According to vdW-DF2, CsHg$_2$TlTe$_2$Se$_2$ (C2) (remark: doubtful: it includes the strain energy of another functional's geometry) has a mixing enthalpy with respect to I222 CsHg$_2$TlTe$_4$ and I222 CsHg$_2$TlSe$_4$ of 6.801 meV atom⁻¹.